DFT results

At the ωB97M-V//ωB97X-D3(BJ) level, the gas-phase silylation reaction TaF5 + Si2H6 → Ta(SiH3)F4 + SiH3F (remark: not checked against measurements) shows a ΔGr at 1 bar and 400 °C of 36.5 kJ/mol.